a-InGaZnO4, O atom (bonded to 1 In, 1 Ga and 2 Zn at 1.87 to 2.15 Å), non-defective cell, melt-quench realization 3 by HSE06 on r²SCAN geometries (remark: such values missed their lab check; a learned potential made the glass) → ¹⁷O C_Q -1.66 MHz